{"compound": "NiSi", "space_group": "Pnma, No. 62", "system": "MnP-type cell with c > a > b, balanced biaxial tensile strain in (010), normal direction unconstrained", "method": "r2SCAN", "Ni–Ni distance for the most elongated neighbor pair under 19% biaxial strain [Å]": 3.191, "Ni–Ni distance for the most elongated neighbor pair under 20% biaxial strain [Å]": 3.317}